Calculated properties

Q: What does r²SCAN+rVV10 give for SiH2Cl2/hydroxylated wz-ZnO(0001) with a bridging OH coverage of 5.6 nm⁻² (0.92 intact molecules per nm²) (remark: the slab has an unscreened polarization field; at best metastable, as a reacted form is lower in r2SCAN+rVV10; a bond of the surface opens)?
A: The length of the shortest adsorbate-to-surface Cl-Zn bond is 2.46 angstrom, the length of the shortest adsorbate-to-surface Si-O bond is 1.72 angstrom, the shortest donor-H-to-acceptor distance in O-H···Cl hydrogen bonds from the surface is 2.19 angstrom, the largest adsorption-induced change in Si-Cl bond length is 0.245 angstrom and the largest adsorption-induced change in Si-H bond length is 0.037 angstrom.